Simulation summary

* HfV2C2 (C2/m), C2/m ordering: DFT-r2SCAN D_calc 8.533 g/cm3, average nearest-neighbor distance 2.039 Å, a 5.275 Å, b-axis length 9.032 Å, lattice parameter c 5.339 Å, lattice angle β of the conventional cell 111.3 °